Computed values

DFT-r2SCAN run on AgCd₂GaSe₄ (No. 121) finished: formation energy = -0.6 eV per atom